According to B3LYP-D4/C-PCM with no outer waters, the water-solvated [TaF(OH)4(H2O)] complex (octahedral, singlet) has a bond distance between Ta and F of 1.973 Å, a minimum Ta–OH bond distance of 1.927 Å, a longest Ta–OH bond length of 1.957 Å and a Ta–OH₂ distance of 2.288 Å.